Computed values

r²SCAN+rVV10 run on MgCl₂·10H₂O (C2/m, #12) finished: average volume of magnesium atoms by Bader partitioning = 4.6 Å3, average volume of oxygen atoms by Bader partitioning = 17.3 Å3, average volume of hydrogen atoms by Bader partitioning = 1.9 Å3, average volume of chlorine atoms by Bader partitioning = 29.8 Å3
r²SCAN+rVV10 run on TlLaI (R3̄m, #166) finished: average volume of thallium atoms by Bader partitioning = 32.8 Å3, average volume of lanthanum atoms by Bader partitioning = 25.0 Å3, average volume of iodine atoms by Bader partitioning = 52.1 Å3
DFT-r2SCAN run on beta-NaFeO2-type LiGaSe₂ finished: average volume of lithium atoms by Bader partitioning = 3.8 Å3, average volume of gallium atoms by Bader partitioning = 14.5 Å3, average volume of selenium atoms by Bader partitioning = 37.7 Å3
DFT-r2SCAN run on Ca₄Ni₃(CN)₂C (C2/m, #12) finished: average volume of calcium atoms by Bader partitioning = 13.6 Å3, average volume of nickel atoms by Bader partitioning = 18.2 Å3, average volume of carbon atoms by Bader partitioning = 12.1 Å3, average volume of nitrogen atoms by Bader partitioning = 16.2 Å3
DFT-r2SCAN run on ZrAuAl2 (Cmcm) finished: average volume of zirconium atoms by Bader partitioning = 16.0 Å3, average volume of gold atoms by Bader partitioning = 30.7 Å3, average volume of aluminum atoms by Bader partitioning = 12.2 Å3
DFT-r2SCAN run on K₂PtH₆ (Fm3̄m, #225) finished: average volume of potassium atoms by Bader partitioning = 21.7 Å3, average volume of platinum atoms by Bader partitioning = 20.9 Å3, average volume of hydrogen atoms by Bader partitioning = 11.0 Å3
DFT-r2SCAN run on Y₂CuAs₂ (P6₃/mmc, #194) finished: average volume of yttrium atoms by Bader partitioning = 15.7 Å3, average volume of copper atoms by Bader partitioning = 15.6 Å3, average volume of arsenic atoms by Bader partitioning = 29.0 Å3
DFT-r2SCAN run on antiperovskite Na₃OBr finished: average volume of sodium atoms by Bader partitioning = 9.4 Å3, average volume of oxygen atoms by Bader partitioning = 21.8 Å3, average volume of bromine atoms by Bader partitioning = 43.1 Å3
DFT-r2SCAN run on TaMo3 (Imma) finished: average volume of tantalum atoms by Bader partitioning = 15.2 Å3, average volume of molybdenum atoms by Bader partitioning = 16.4 Å3
DFT-r2SCAN run on La₅Ni₂In₄ (Pbam, #55) finished: average volume of lanthanum atoms by Bader partitioning = 24.7 Å3, average volume of nickel atoms by Bader partitioning = 21.3 Å3, average volume of indium atoms by Bader partitioning = 32.1 Å3
DFT-r2SCAN run on Y₃Rh₄B₄C₃ (I4/mmm, #139) finished: average volume of yttrium atoms by Bader partitioning = 13.8 Å3, average volume of rhodium atoms by Bader partitioning = 16.3 Å3, average volume of boron atoms by Bader partitioning = 5.6 Å3, average volume of carbon atoms by Bader partitioning = 16.9 Å3
r²SCAN+U+rVV10 run on K3Co2Br8 (R-3m) finished: average volume of potassium atoms by Bader partitioning = 23.2 Å3, average volume of cobalt atoms by Bader partitioning = 13.2 Å3, average volume of bromine atoms by Bader partitioning = 40.0 Å3
DFT-r2SCAN run on La₆Ni₂Ru (P2₁/c, #14) finished: average volume of lanthanum atoms by Bader partitioning = 30.4 Å3, average volume of nickel atoms by Bader partitioning = 27.9 Å3, average volume of ruthenium atoms by Bader partitioning = 28.7 Å3
DFT-r2SCAN run on ScTa₂O₆ (P321, #150) finished: average volume of scandium atoms by Bader partitioning = 8.4 Å3, average volume of tantalum atoms by Bader partitioning = 9.7 Å3, average volume of oxygen atoms by Bader partitioning = 12.7 Å3
DFT-r2SCAN run on La₂RuIn₃ (P6₃/mmc, #194) finished: average volume of lanthanum atoms by Bader partitioning = 24.0 Å3, average volume of ruthenium atoms by Bader partitioning = 25.1 Å3, average volume of indium atoms by Bader partitioning = 24.5 Å3
r²SCAN+U run on K₂LiPuCl₆ (P2₁/c, #14) finished: average volume of potassium atoms by Bader partitioning = 21.7 Å3, average volume of lithium atoms by Bader partitioning = 3.9 Å3, average volume of plutonium atoms by Bader partitioning = 20.2 Å3, average volume of chlorine atoms by Bader partitioning = 34.3 Å3